DFT results

crystal	space group	case	method	remark	result	experiment
hexagonal Ru<sub>5</sub>Si<sub>3</sub>	No. 193	Vac<sub>Si</sub><sup>0</sup>, 32 atoms/cell	DFT (PBEsol)	-	density of states within about 0.4 eV of the Fermi level 0.730 states/eV per atom	-
Cs4Na2Li2Te3Se	Fmm2	-	DFT (PBEsol)	-	density 4.129 g/cm³; mean distance to the nearest neighbour 3.189 Å; lattice constant a 10.14 Å; lattice constant b 10.15 Å; lattice constant c 16.45 Å; mean distance from Te to its 4 nearest neighbours 3.022 Å	-
hexagonal Ga<sub>2</sub>S<sub>3</sub>	-	Ti<sub>Ga</sub> (site 1 of 2), 1 out of 12	DFT (PBEsol)	doubtful	computed widest gap near the Fermi level 1.028 eV	undoped Ga2S3 (Cc): band gap = 3.2 eV
triclinic Ga<sub>2</sub>Al<sub>2</sub>NP<sub>3</sub>	No. 1	-	r2SCAN+D3(BJ)	-	computed widest gap near the Fermi level 0.666 eV; computed gap between filled and empty levels 0.666 eV	-
tetragonal Sr<sub>2</sub>Au<sub>4</sub>InGa<sub>3</sub>	No. 115	Vac<sub>Au</sub><sup>0</sup> (site 1 of 3), 30-atom simulation cell, with respect to the elemental phases	mBEEF	doubtful: it includes the strain energy of another functional's geometry	formation energy 1.40 eV	-
MgCd2STe2	Cm	(010) surface, 4.4 Å film	DFT (PBEsol)	-	ionization energy 5.81 eV	-
tetragonal RbKH<sub>2</sub>I<sub>4</sub>	No. 97	-	rSCAN	-	computed band gap 4.31 eV	-
MgLu3Rh3Cu2	Amm2	-	r2SCAN meta-GGA	-	density of states within about 0.4 eV of the Fermi level 0.416 states/eV per atom	-
Al3B4N6As	R3m	Ge substituting for B (site 1 of 4), 25% Ge	r2SCAN meta-GGA	-	lattice constant a 3.003 Å; lattice constant c 53.16 Å; mean distance from the doped site to its nearest neighbour 1.983 Å; change in volume per atom 10.26 %	-
tetragonal LaScZn<sub>2</sub>	No. 123	-	r2SCAN+SOC	-	density of states within about 0.2 eV of the Fermi level 0.988 states/eV per atom; mean Fermi velocity 2.780 10⁵ m/s	-
MnP-type WP	Pnma	(010) surface, 9.7 Å film	r2SCAN meta-GGA	-	work function 4.51 eV	-
A15 Cr<sub>3</sub>Si	-	Ta<sub>Cr</sub>, 1 out of 24	r2SCAN+rVV10	-	substitution energy 0.40 eV	-